- trigonal Zr2Cu4ZnAl (P-3m1), in the unit cell of Zr2Ni4ZnAl: PBEsol density of states within about 0.2 eV of the Fermi level 0.470 states/eV per atom
- tetragonal Hf3MoRu2 (P4/mmm): HSE06 (remark: doubtful) density of states within about 0.2 eV of the Fermi level 0.546 states/eV per atom
- tetragonal HfIr2Si2 (I4/mmm), in the unit cell of HfNi2Si2: HSE06 density of states within about 0.2 eV of the Fermi level 0.227 states/eV per atom
- tetragonal TiPdNiAu (I-4m2): WC density of states within about 0.2 eV of the Fermi level 0.408 states/eV per atom, mean Fermi velocity 4.351 10⁵ m/s
- Ca2Pt2Ga (Immm): r2SCAN density of states within about 0.2 eV of the Fermi level 0.394 states/eV per atom, Drude plasma energy (mean over directions) 4.425 eV, resistivity times mean free path, ρλ (mean over directions) 17.07 10⁻¹⁶ Ω m²
- tetragonal WPt2Al (P4/mmm): r2SCAN density of states within about 0.2 eV of the Fermi level 0.646 states/eV per atom, mean Fermi velocity 4.483 10⁵ m/s, shear modulus (Hill average) 100.4 GPa, Young's modulus (Hill average) 266.8 GPa, elastic constant C11 485.6 GPa, elastic constant C12 92.34 GPa
- tetragonal BaRhCoP2 (I-4m2), in the unit cell of BaRhCoAs2: WC density of states within about 0.2 eV of the Fermi level 0.720 states/eV per atom, spin polarisation near the Fermi level 21.44 %, largest spin moment on one atom 0.595 μB
- orthorhombic TiAg (Pmma): HSE06 density of states within about 0.2 eV of the Fermi level 0.570 states/eV per atom, spin polarisation near the Fermi level -5.43 %, largest spin moment on one atom 1.304 μB
- trigonal Pd2Ga3 (P-3m1), in the unit cell of Pd2Al3: PBEsol density of states within about 0.2 eV of the Fermi level 0.282 states/eV per atom
- tetragonal ordered Ba1.5Ca0.5Mg (P4/mmm): SCAN density of states within about 0.2 eV of the Fermi level 1.059 states/eV per atom
- antiperovskite Sc3InN (Pm-3m), -1.2% uniaxial strain along [110]: PBEsol density of states within about 0.2 eV of the Fermi level 0.456 states/eV per atom, energy relative to the unstrained cell 1.662 meV/atom, uniaxial stress, positive in tension -2.631 GPa
- tetragonal Ta3Mo2Co (P4/mmm): PBEsol+SOC density of states within about 0.2 eV of the Fermi level 0.833 states/eV per atom
- V5Pd (Cmmm), at 1.5 GPa: rev-vdW-DF2 density of states within about 0.2 eV of the Fermi level 0.918 states/eV per atom
- orthorhombic Si3C (Imm2): HSE06 density of states within about 0.2 eV of the Fermi level 0.052 states/eV per atom
- trigonal Ga2Al2N3As (P3m1), under 5 GPa pressure: LDA density of states within about 0.2 eV of the Fermi level 0.168 states/eV per atom
- Hf4CN3 (Cmmm), on the lattice of Ti4CN3: vdW-DF3-opt1 density of states within about 0.2 eV of the Fermi level 0.212 states/eV per atom